Computed values

Within TASK, V_Ga near the interface of HfO2 with the (110) face of GaAs (3.3 Å toward the GaAs interior from interface 2, at the lower (110) face of GaAs against HfO2, 4 As neighbour shell) (remark: one site in one model; one charge is only metastable; the defect moves or rebonds away from this site; includes a wider rearrangement of the stack; not converged with the cell's size; the same calculation in HSE06 missed its lab check) is found to have a Fermi level position above the GaAs VBM where the stable charge state changes between +2 and +1 of -0.24 eV.